- a-HfO₂ slab with 6.7 surface OH per nm², trichloro(cyclopentadienyl)hafnium adsorbed on a full inhibitor layer of butanethiol (bound by BuSH + OH* → C4H9S* + H2O; 3.3 per nm²), less one molecule per cell,, in-plane cell area 1.19 nm²: rev-vdW-DF2//r²SCAN+rVV10 (remark: not checked against measurements; one patch of a glass that a learned potential made) molecular adsorption energy (negative if bound) -1.29 eV
- clean W(110) surface, tetrakis(dimethylamido)hafnium adsorbed on a full inhibitor layer of diethyl disulfide (bound by Et2S2 → 2 C2H5S*; 2.7 per nm²), less one molecule per cell,, supercell area 1.48 nm², p_gas = 10 Pa: transition-state theory on r²SCAN+rVV10 (remark: not checked against measurements; with estimated vibrations) log10 of the equilibrium fractional coverage by the intact molecule, ignoring reactions (250 °C) -7.3